Computed values

r2SCAN run on Cs2TaBr2I4 [C2/m], (110) surface, 19.3 Å film finished: work function = 3.74 eV
HSE06 run on LaLuO₂ (112̄0) [#166], 10.1 Å thin film finished: work function = 2.91 eV